Formula	Space group	Case	Theory	Remark	Result
decomposition of adsorbed Hf(HI)(NH)I3 to adsorbed Hf(NH)I3 and adsorbed HI on Hf/N-terminated HfN(100)	-	-	optB88-vdW//rev-vdW-DF2	the same calculation in rev-vdW-DF2 missed its lab check; freeing the products takes more than this barrier; a reactant or product has no intact minimum	activation barrier from the adsorbed reactant 0.19 eV
tetragonal tantalum trialuminide (TaAl3)	No. 139	D022 lattice held at a constant hydrostatic pressure of 4 GPa and strained in tension along [001], other stresses relaxed, stress and strain counted from the state at pressure	RPBE	-	true tensile stress (at 1% tensile strain) 2.68 GPa; true tensile stress (at 2.5% tensile strain) 6.51 GPa; true tensile stress (at 5% tensile strain) 12.4 GPa; true tensile stress (at 7.5% tensile strain) 17.5 GPa; true tensile stress (at 10% tensile strain) 21.8 GPa; true tensile stress (at 12.5% tensile strain) 25.3 GPa
unmodified aluminum (111)	-	ordered monolayer of the amine C12H27N (R-NH2 → RNH2*, R = dodecyl), molecules packed at 4.15 per nm², 2 to a cell	optB88-vdW on rev-vdW-DF2 geometries	not checked against measurements; noisy by about 0.05 eV	work function of the uncoated surface 4.21 eV
bare Ir(111)	-	loss peak (mostly the C-H stretch of CH3 bonded to N; the lower in wavenumber of 2 such) in the infrared difference spectrum (after less before, reacting groups only, field normal to the surface, 20 cm-1 line width) of the step SiMe3* → SiMe2* + Me* (earlier: SiMe3(NMe2) dissociates at its bond to NMe2), 1.0 nm² cell	r²SCAN+rVV10	such values missed their lab check in r2SCAN+rVV10; the product may have lower forms	harmonic wavenumber 2828 cm-1
ScBr3···HN(CH3)2 reactant complex on the gas-phase protonolysis pathway to Sc(N(CH3)2)Br2 + HBr	-	spin-zero state	PBE0-D3(BJ)//ωB97X-D3(BJ)	not checked against measurements	enthalpy at 298 K relative to the separated reactants -176.5 kJ/mol
reaction Ni(acac)2(g) + 5 AlH(CH3)2(g) → NiAl3(s) + 2 Al(acac)(CH3)2(g) + 5/2 H2(g) + 6 CH3(g)	-	acac: acetylacetonate	r²SCAN+rVV10//rev-vdW-DF2	this method missed its lab check, putting depositions too far uphill	electronic reaction energy 0.99 eV; reaction free energy with each gas at 1 bar (200 °C) -1.52 eV; reaction free energy with each gas at 1 bar (300 °C) -1.97 eV; reaction free energy with each gas at 1 bar (400 °C) -2.41 eV
cubic GaAl3P4	No. 215	arsenic incorporated on the gallium sublattice, ordered alloy	DFT (r2SCAN)	-	distance from the As atom to its nearest neighbour, P (charge 0) 2.50 Å; displacement of the As atom from the lattice site (charge 0) 0.01 Å
O vacancy near the interface of amorphous HfO2 on monolayer WS2	-	d_int = 1.1 Å (in a-HfO2, from interface #1)	TASK	one site in one model; one charge is only metastable; the defect moves or rebonds away from this site; a lower structure may be missing; the same calculation in HSE06 missed its lab check	transition level above valence band of monolayer WS2 (+2/+1) 3.73 eV
amorphous GaZnO_x (Ga/Zn = 2/1)	-	O atom (bonded to 2 Ga and 1 Zn; 3.89 Å from the defect) at an O vacancy with one H 3.4 Å away (charge +1; as H on metal; the missing O was bonded to 2 Ga and 1 Zn; the metals nearest to the vacant site are Ga at 1.7 Å, Ga at 2.0 Å, Zn at 2.1 Å, Ga at 3.3 Å and Zn at 3.4 Å)	LAK on r²SCAN geometries	such values missed their lab check; a learned potential made the glass	quadrupole coupling C_Q of ¹⁷O 5.25 MHz
hexagonal lanthanum sesquioxide	No. 164	nitrogen incorporated on the oxygen sublattice, spin state with total moment 1 μB for defect charge +6 and 0 μB for defect charge +5, metastable form of the defect at charge +5	DFT (r2SCAN)	it has rearranged away from the named sites; one charge is never the lowest (negative U); an unsure charge correction; one charge would lose its carrier to a band; such values missed their lab check	relaxation energy (charge +5, from the geometry of charge +6) 1.99 eV
oxidative attack of aqueous H2O2, together with HCl, on the Ge–Si bond of the SiGe model cluster GeH3-SiH3	-	one-step oxidation mechanism, with 3 additional explicit waters, etchant as a preformed complex at 1 M	ωB97M-V/SMD//B3LYP-D4	this method missed its lab check; the change with temperature is unreliable; ωB97M-V's barriers for Ge and SiGe are far above those from measured etch rates	Gibbs energy barrier at 80 °C (largest rise from the reactants or any minimum reached first) 146.4 kJ/mol; log10 of the Eyring rate per bond in s⁻¹ (80 °C, 1 mol/L of preassociated etchant) -8.8
amorphous In-Ga-Zn-O (In:Ga:Zn = 1:1:4)	-	O atom (neighbours Zn at 1.88 Å (which has 3 O), Zn at 1.99 Å (4 O), In at 2.22 Å (5 O), In at 2.39 Å (6 O); 2.98 Å from the defect) at an O vacancy (charge +2; the missing O was bonded to 1 Ga and 2 Zn; nearest metals Zn at 2.1 Å, Zn at 2.3 Å, Ga at 2.9 Å, Zn at 3.1 Å and Zn at 3.2 Å)	r²SCAN with half a core hole	such values missed their lab check; a learned potential made the glass	shift of the onset of the O K-edge absorption (relative to the same atom without the defect) 0.08 eV; shift of the centroid of the O K-edge absorption (relative to the same atom without the defect) 0.08 eV
Br-covered Si(001)-2×1	-	neutral Bi atom on Si's site, cell cross-section 2.36 nm² parallel to the surface	HSE06-D3(BJ)//r²SCAN+rVV10	r2SCAN+rVV10 missed its lab check; its electronic state is in doubt	segregation energy from the ninth atomic layer to the sixth atomic layer (negative if favourable) 0.01 eV; segregation energy from the ninth atomic layer to the top atomic layer, with that site's Br gone to the gas as ½ Br2 (negative if favourable) -0.47 eV
copper (Cu)	No. 225	ordered substitutional alloy with Zn occupying 1/16 of the Cu sites, charge-neutral Cu15Zn supercell (Im-3m) under uniaxial tensile stress along [110]	DFT (r2SCAN)	-	distance between the Cu-Cu neighbours that the load stretches most (at 0% tensile strain) 2.525 Å; distance between the Cu-Cu neighbours that the load stretches most (at 1% tensile strain) 2.551 Å; distance between the Cu-Cu neighbours that the load stretches most (at 2.5% tensile strain) 2.590 Å; distance between the Cu-Cu neighbours that the load stretches most (at 5% tensile strain) 2.656 Å; distance between the Cu-Cu neighbours that the load stretches most (at 6.2% tensile strain) 2.690 Å; distance between the Cu-Cu neighbours that the load stretches most (at 7.5% tensile strain) 2.725 Å
amorphous InGaO_x (In/Ga = 1/5)	-	O atom (neighbours Ga at 1.84 Å (which has 4 O), Ga at 1.86 Å (4 O), In at 2.15 Å (5 O)), defect-free, melt-quenched sample 6, broadened by 1 eV, energy scale aligned to the experimental peak of ZnO	r²SCAN with half a core hole	such values missed their lab check; a learned potential made the glass	onset of the O K-edge absorption (where the cross-section reaches 0.25 Mb) 532.78 eV; centroid of the O K-edge absorption (over 528 to 548 eV) 538.94 eV; peak energy of the O K-edge absorption (1st of 2 peaks) 536.1 eV; peak energy of the O K-edge absorption (2nd of 2 peaks) 537.9 eV
hexagonal dipalladium silicide (Pd2Si)	No. 189	chromium incorporated on the palladium sublattice, lowest-energy inequivalent site	PBEsol on r²SCAN geometries	not checked against measurements	solution energy (against bulk Cr and bulk Pd) 1.55 eV
amorphous SiO2 with 4.1 OH/nm²	-	band of the Hf-N stretch of N bonded to two C and Hf (mixed with the rock of CH3 bonded to N; symmetric N-C stretch of CH3 bonded to N; the higher in wavenumber of 2 such; one mode per cell) at the reacting site before the step O-H* + O-Hf(C5H5)(NMe2)2* → (O)2Hf(C5H5)(NMe2)* + HNMe2 (earlier: HfCp(NMe2)3 binds at O-H and loses NMe2 as HNMe2), cell covering 1.5 square nanometres	r²SCAN+rVV10	not checked against measurements; one small patch, and a learned potential made the glass	infrared intensity (per cell, field normal to the surface) 2.1 km/mol
cubic scandium sesquioxide	No. 206	nitrogen incorporated on the oxygen sublattice complexed with nitrogen incorporated on the oxygen sublattice, charge +3, C1 symmetry, local vibrational mode: the only one, mainly a stretch of N-N	HSE06 at r²SCAN's lattice	its lab check passed, but had no case like this	harmonic wavenumber 2002 cm-1
diamond cubic elemental silicon	-	manganese interstitial complexed with gold on a lattice site, charge 0, spin 2, about Cs symmetry, nucleus: Mn with 9 Si at 2.50 to 2.77 Å and 1 Au at 2.54 Å, part of the defect and with the most spin	PBEsol on HSE06 geometries	sensitive to the k-mesh	net spin on the atom (in its Voronoi cell) 3.093 electrons
amorphous In-Ga-Zn-O (In:Ga:Zn = 1:4:1)	-	O atom (of a hydroxyl; neighbours Ga at 1.94 Å (which has 5 O), Ga at 1.95 Å (5 O); H at 0.969 Å; 0.97 Å from the defect) at interstitial H (charge +1; as a hydroxyl; nearest metals Ga at 2.5 Å, Ga at 2.6 Å, Ga at 2.6 Å, Ga at 3.1 Å and Ga at 3.2 Å), broadened by 1 eV, energy scale aligned to the experimental peak of ZnO	LAK with a full core hole on r²SCAN geometries	such values missed their lab check; a learned potential made the glass	onset of the O K-edge absorption (where the cross-section reaches 0.25 Mb) 533.68 eV; centroid of the O K-edge absorption (over 528 to 548 eV) 540.01 eV; peak energy of the O K-edge absorption (1st of 3 peaks) 536.0 eV; peak energy of the O K-edge absorption (2nd of 3 peaks) 540.9 eV; peak energy of the O K-edge absorption (3rd of 3 peaks) 544.2 eV
cubic carbon (C)	No. 227	brittle cleavage on a (111) plane containing an interstitial hydrogen layer, 2 H per primitive in-plane unit cell (planar density 36.48 × 10¹⁴ cm⁻²), electrically neutral cell, fracture plane between layers originally 1.54 Å apart	HSE06 on r²SCAN geometries	not checked against measurements; the guests by themselves already part the crystal	change in the relaxed work of separation per H atom (its segregation energy from the crystal to the new surface, negative if it embrittles) -1.82 eV; relative change in the relaxed work of separation (from the pure crystal's) -100.2 %; relaxed work of separation (both faces together) -0.016 J/m²
hydroxylated m-HfO2(-111) (2.3 terminal OH and 2.3 μ-OH per nm²)	-	band of the antisymmetric Hf-O stretch of O bonded to three Hf and Mo (one mode per cell) at the reacting site after the step O-MoO2Cl* + H2O → O-MoO2(OH)* + HCl (earlier: MoO2Cl2 binds at O-H and loses Cl as HCl), cell covering 1.3 square nanometres	r²SCAN+rVV10	such values missed their lab check in r2SCAN+rVV10; the product may have lower forms; less sure, as it couples to atoms that were held	harmonic wavenumber 583 cm-1; harmonic wavenumber with D in place of H 582 cm-1
Si3H8* + Br* → SiH3SiH2SiH2* + HBr* at the Si-terminated (10-12) facet of NbSi2 with 6.5 Br per nm² already preadsorbed	-	1.53 nm² of surface per periodic cell	harmonic transition-state theory on optB88-vdW//rev-vdW-DF2	the same calculation in rev-vdW-DF2 missed its lab check on clean surfaces' barriers; the surface itself rearranges; an adsorbed state may be short-lived; the layer rearranges into a higher form than its reference, and a lower one may exist; only an estimate, as no saddle converged	log10 of the forward rate constant in s⁻¹ (200 °C, per site at unit coverages) -11.0; log10 of the forward rate constant in s⁻¹ (300 °C, per site at unit coverages) -7.0; log10 of the forward rate constant in s⁻¹ (400 °C, per site at unit coverages) -4.3; log10 of the backward rate constant in s⁻¹ (300 °C, per site at unit coverages) -0.5
amorphous InGaO_x (In/Ga = 1/1)	-	O atom (bonded to 2 In and 1 Ga; 3.15 Å from the defect) at an O vacancy holding one H (charge -1; as H on metal; the missing O was bonded to 3 In and 1 Ga; nearest metals Ga at 1.5 Å, In at 2.4 Å, In at 2.4 Å, In at 2.5 Å and Ga at 3.6 Å)	DFT (r2SCAN)	not checked against measurements; a learned potential made the glass; it may ionize in a larger cell; metals trap two of the electrons, and in HSE06 such forms are almost never as stable as charge +1; without the cell's charged background, about 0.2 eV higher per unit of positive charge; with the core hole its sign may differ	initial-state O 1s binding-energy shift (relative to its element's mean in the defect-free film) 0.03 eV; initial-state O 1s binding-energy shift (relative to the same atom without the defect) 0.00 eV